compound, space group, system, theory, result
ZnHf2N, "R-3m, no. 166", -, PET-OMat-S (machine-learned potential), formation energy -1.00 eV atom⁻¹
Ge3Se4O2, "P1, no. 1", +2.4% biaxial (010) strain at constant perpendicular cell length, DD-r²SCANH, computed band gap 2.44 eV
Sc3CuIn3Si2, P-62m, -, AM05, V/N 18.7 Å³/atom
CaK2Cl4, "C2/m, no. 12", -, r2SCAN, average distance from the K site to its 4 nearest neighbors 3.184 Å